First-principles data

amorphous Ga-Zn oxide (Ga:Zn = 1:2), Zn atom (bonded to 4 O; 3.77 Å from the defect) at interstitial H (charge +1; as a hydroxyl; nearest metals Zn at 2.5 Å, Zn at 2.7 Å, Zn at 2.8 Å, Ga at 2.8 Å and Ga at 3.1 Å) by LAK on r2SCAN geometries (remark: such values missed their lab check; a learned potential made the glass; includes a lasting rearrangement of the glass) -> ⁶⁷Zn quadrupolar coupling constant C_Q 18.9 MHz
amorphous In-Zn-O with In:Zn = 1:3, Zn atom (neighbours O at 1.97, 1.99, 2.00 and 2.05 Å; nearest metal Zn at 2.96 Å; 3.71 Å from the defect) at an O vacancy (charge +2; the missing O was bonded to 3 In and 1 Zn; nearest metals Zn at 1.7 Å, In at 2.6 Å, In at 2.7 Å, In at 2.8 Å and Zn at 3.2 Å) by LAK on r2SCAN geometries (remark: such values missed their lab check; a learned potential made the glass; includes a lasting rearrangement of the glass) -> ⁶⁷Zn quadrupolar coupling constant C_Q -18.6 MHz, electric field gradient asymmetry parameter 0.76
non-crystalline In–Ga–Zn oxide with [In]:[Ga]:[Zn] = 1:1:4, Zn atom (bonded to 4 O; 3.75 Å from the defect) at interstitial H (charge -1; as H on metal; nearest metals Ga at 1.6 Å, In at 2.2 Å, Zn at 2.5 Å, In at 3.4 Å and Ga at 3.5 Å) by HSE06 on r2SCAN geometries (remark: such values missed their lab check; a learned potential made the glass; usually not the lowest form at this charge; includes a lasting rearrangement of the glass; the sign means little, as η is near 1) -> ⁶⁷Zn quadrupolar coupling constant C_Q -16.0 MHz
amorphous In-Ga-Zn oxide (In:Ga:Zn = 2:1:1), Zn atom (bonded to 3 O; to 4 O without the defect; 2.49 Å from the defect) at an O vacancy holding one H (charge +1; as H on metal; the missing O was bonded to 2 In and 2 Zn; nearest metals Zn at 2.0 Å, In at 2.2 Å, In at 2.2 Å, Zn at 2.5 Å and Zn at 3.5 Å) by LAK on r2SCAN geometries (remark: such values missed their lab check; a learned potential made the glass) -> ⁶⁷Zn quadrupolar coupling constant C_Q 59.5 MHz